| compound | space group | system | theory | remark | formation energy E_f [eV] |
|---|---|---|---|---|---|
| Sc6PTe3Se2 | C2/m | neutral missing tellurium atom (V_Te) (site 1 of 2), 36-atom supercell, elemental reference states | BLYP | doubtful: it includes the strain energy of another functional's geometry | 3.14 |
| Hf2SnS3Se3 | P3m1 | neutral selenium on the sulfur site (Se_S) (site 1 of 3), 63-atom supercell, elemental reference states | rVV10 | - | 0.62 |
| La4InGe | P2_1/m | neutral interstitial lanthanum (La_i), 24-atom supercell, elemental reference states | r2SCAN+SOC | doubtful: it includes the strain energy of another functional's geometry | 0.73 |
| Ga3Al4As7 | Cm | neutral missing aluminum atom (V_Al) (site 1 of 4), 28-atom supercell, elemental reference states | PBEsol | doubtful | 3.75 |
| YCo2Zn10 | C2/m | neutral missing zinc atom (V_Zn) (14-fold site), 26-atom supercell, elemental reference states | r2SCAN+rVV10 | - | 1.39 |
| Cs2SbOF5 | I4mm | neutral missing fluorine atom (V_F) (3-fold site), 36-atom supercell, elemental reference states | LDA | doubtful: it includes the strain energy of another functional's geometry | 4.07 |
| Ba4SrIn6 | P-6m2 | neutral nitrogen interstitial (N_i), 33-atom supercell, elemental reference states | HSE06 | doubtful: it includes the strain energy of another functional's geometry | -0.25 |
| TaIr2Cu | I4/mmm | neutral Ir vacancy, 32-atom cell, from the pure elements | r2SCAN | - | 2.58 |
| Sr2Zn3Ga4Si | P-4m2 | neutral Si interstitial, 30-atom cell, from the pure elements | r2SCAN | - | 2.32 |
| In3AlP3Sb | Pm | neutral aluminum on the indium site (Al_In) (next to 4 P), 32-atom supercell, elemental reference states | r2SCAN | - | -0.26 |
| CoNi2Sb | P4/mmm | neutral Sb vacancy, 32-atom cell, from the pure elements | r2SCAN | - | 1.17 |
| Pb4Sn2S3Te3 | P3m1 | neutral Sn vacancy (next to 6 Te), 48-atom cell, from the pure elements | WC | doubtful: it includes the strain energy of another functional's geometry | 1.73 |